DFT results

Compound  Symmetry  System  expt.  Method  Result
CaSc2Te4  P2/m  -  -  HSE06  theoretical energy gap 0.9 eV
Na2PtO2  Immm  -  -  Boltzmann equation in r²SCAN  coherence fraction κC/(κP + κC) at 300 K from r2SCAN BTE calculations 0.87 %; κph anisotropy ratio (max/min, 300 K, r2SCAN-BTE) 7.12; smallest eigenvalue of the κL tensor at 300 K (r2SCAN-BTE) 6.67 W/(m K); r2SCAN BTE mode-averaged phonon linewidth normalized by frequency at 300 K 1.41 %; lattice thermal conductivity (κxx + κyy + κzz)/3 at 300 K in r2SCAN 21.28 W/(m K)
FeCuAl  P4/nmm  -  -  r2SCAN  crystallographic density Dx 6.59 g/cm³; E_hull (compound itself excluded from the hull) 27 meV atom⁻¹; energy of cohesion 4.26 eV/atom; density of states at the Fermi level 0.45 per eV per atom
AgCuZnSiTe4  I-4  -  -  r2SCAN  volume 28 Å³ per atom
BaZnPF  P4/nmm  (101) surface plane  -  r2SCAN  surface formation energy 0.6 J/m²
La5B4N9  Pbcm  -  -  r2SCAN  cutoff MFP giving half of the total lattice thermal conductivity at 300 K by the BTE with the r2SCAN meta-GGA 26.7 nm; four-phonon contribution to the total scattering rate of heat-carrying phonons at 300 K (BTE, r2SCAN) 11.6 %
Bi3Ru3O11  Pn-3  -  density 8.8 g/cm³ (Bi3GaSb2O11 type, directly measured, not X-ray density)  r2SCAN  crystallographic density Dx 9.10 g/cm³; E_hull (compound itself excluded from the hull) -7 meV atom⁻¹; energy of cohesion 4.59 eV/atom; density of states at the Fermi level 0.21 per eV per atom
AgZn(SeO4)2  C2/m  -  -  HSE06  theoretical energy gap 1.8 eV
Cu2Ga2Se3S  C2  -  -  an optimally tuned hybrid (PBE-based)  optimally tuned short-range exact-exchange fraction 25.6 %; spatial spread of the Wannier orbital on which the hybrid functional is tuned 4.12 Å²
Sc2ZrN2  Immm  (010) surface plane  -  r2SCAN  surface formation energy 1.4 J/m²
LiMnCl3  R-3  -  -  r2SCAN  largest atomic magnetic moment 4.44 Bohr magnetons; magnetization 0.00 T; min(E_non-FM) − EFM -1 meV per magnetic atom
Cu2BeGeS4  I-42m  -  -  AMSET without the carriers' screening of phonons (r²SCAN's bands fitted to HSE06's, with spin-orbit coupling)  POP share of the total hole scattering rate at 600 K (pure crystal) 97 %; best-to-worst-axis S²σ ratio at 600 K from AMSET, at the hole concentration that maximises the best-axis S²σ 1.2; doping-optimised p-type AMSET power factor along the most favourable axis at 600 K 18.6 μW/(cm K²); electrical conductivity σ computed with AMSET for 10¹⁹ cm⁻³ hole doping at 600 K 34 S/cm; μh (p = 10¹⁹ cm⁻³, 600 K, AMSET) 21 cm²/(V s)